Computed values

Q: What does PBEsol give for orthorhombic CdPb₂SSe₂ in Cmc2₁ (remark: doubtful)?
A: The ε(0) is 50.1.